Simulation summary

Mg2Ti3N2 (R-3m)
functional: r2SCAN
ρ: 3.71 g/cm³
formation energy with respect to competing phases: 48 meV/atom
cohesive energy: 5.01 eV per atom
D(EF): 0.32 per eV per atom

SrMg2Ga2N4 (P4/m)
functional: HSE06
calculated bandgap energy: 2.87 eV

Li2(NH3)2Te (C2/m), (001) surface plane, atoms: as cut
functional: band alignment in G0W0 (on r²SCAN's bands)
E_vac − E_VBM at the G0W0 level: 4.25 eV
G0W0 electron affinity: -0.05 eV

Bi23MoSbAs7Te24 (Cm)
functional: r²SCAN+rVV10
shear modulus: 16 GPa
Young's modulus: 40 GPa

Ba9Sn4O17 (I-4)
functional: r2SCAN
shear modulus: 51 GPa
Young's modulus: 131 GPa

Ba5Sc2NbO9Br2 (P4mm)
functional: r²SCAN+rVV10
remark: the magnetic order is undecided
magnetic moment per atom: 0.04 μB/atom

K4Ge2Te (Fd-3m)
functional: HSE06
calculated minimum direct band gap: 2.04 eV
calculated E_gap with SO coupling: 1.96 eV

GdRh3 (R-3m), (0001) surface plane
functional: r2SCAN
electron work function: 2.90 eV

Li2LaBiTe (R-3m), neutral Te vacancy, Te-rich
functional: r²SCAN+D4
formation energy: 3.71 eV

Be5TiN4 (P6_3/mmc)
functional: HSE06
calculated minimum direct band gap: 1.46 eV

SbP4 (P2/m)
functional: r²SCAN+rVV10
magnetic moment per atom: 0.00 μB/atom

Ba4Bi3ReO12 (R3c)
functional: HSE06
calculated minimum direct band gap: 2.01 eV

Sm2HfN3 (P-3m1), (10-12) surface
functional: RPBE
non-dissociative NH3 adsorption energy with the RPBE functional: -0.43 eV

GeSi3O (P3)
functional: DD-RSH-CAM with spin-orbit coupling
calculated bandgap energy: 1.20 eV

Y9Pd6H (R3)
functional: r2SCAN
magnetic moment per atom: 0.00 μB/atom

K2NiF4-type Rb2MgF4 (I4/mmm)
functional: HSE06
calculated minimum direct band gap: 8.88 eV